| formula | symmetry | system | functional | remark | maximum zone-center phonon frequency (no LO-TO splitting) [1/cm] |
|---|---|---|---|---|---|
| rhombohedral Mo$_3$Ta$_2$ | R-3m, no. 166 | - | GGA-PBEsol | without LO-TO splitting | 242 |
| hexagonal HfN$_2$Zr | P-6m2, no. 187 | - | GGA-PBEsol | without LO-TO splitting | 652 |
| trigonal CaGaHSi | P3m1, no. 156 | (0001) in-plane biaxial strain of +3% | GGA-PBEsol | without LO-TO splitting | 1153 |
| ZrSiC2 | R3m | - | GGA-PBEsol | without LO-TO splitting | 765 |